First-principles data

r2SCAN gives Sc2V2O7 (C2/m) (spin-polarized, FM) a maximum atom-resolved spin moment of 1.030 μ_B.
PBEsol+U+SOC gives KGdSSe (R3m) (same cell size and shape as KLaSSe) a maximum atom-resolved spin moment of 6.835 μ_B and a largest absolute orbital contribution to an atom's magnetic moment of 0.007 μ_B.
PBE0 predicts that Li2FeO4 (Cmcm) (remark: not the ground state) has a maximum atom-resolved spin moment of 1.516 μ_B.
TASK predicts that vanadium tetrafluoride (P21/c) (AFM stacking of FM (001) layers) has a maximum atom-resolved spin moment of 1.059 μ_B.
B3PW91 gives CaFeOTe (P21/m) (-2% biaxial strain parallel to (001)) a maximum atom-resolved spin moment of 3.480 μ_B.
LDA+U predicts that Ba2MnO3 (P-3m1) (16 GPa) has a maximum atom-resolved spin moment of 4.645 μ_B.
r2SCAN predicts that LiFeBr2I2 (C2) has a maximum atom-resolved spin moment of 3.802 μ_B.
HSE06+D3 gives CuAs2O6 (P-1) (-1.6% [010] uniaxial strain) a maximum atom-resolved spin moment of 0.723 μ_B, an energy relative to the unstrained structure of 1.820 meV atom⁻¹ and a stress along the uniaxial loading direction (positive for tension) of -2.430 GPa.
PBEsol predicts that LiCrS2 (P-3m1) (remark: not the ground state) has a maximum atom-resolved spin moment of 2.849 μ_B, a MAE (positive for easy axis) of -0.004 meV atom⁻¹, a MAE per unit volume (positive for easy-axis anisotropy) of -0.045 MJ/m³ and a μ_orb of the most magnetic element of -0.018 μ_B. When LiCrS2 (P-3m1) is measured, the ordered moment is 2.26 μB (for Cr, powder neutron diffraction).
PBEsol predicts that cesium vanadium trichloride (P63/mmc) (+0.5% biaxial strain parallel to (0001)) (remark: doubtful: the run may have ended in a false, metastable or unconverged electronic or spin state) has a maximum atom-resolved spin moment of 1.866 μ_B, an energy relative to the unstrained structure of -0.111 meV atom⁻¹ and an average in-plane stress (tensile positive) of 0.199 GPa. Experimentally, unstrained CsVCl3 (CsNiCl3 type, P63/mmc) has an ordered moment of 1.9 μB (single crystal, for V, extrapolated to 0 K).
CAM-B3LYP predicts that K2LiCrH6 (P-3m1) has a maximum atom-resolved spin moment of 2.951 μ_B.
PBEsol predicts that Mg5PrY2 (I4/mmm) has a maximum atom-resolved spin moment of 2.099 μ_B.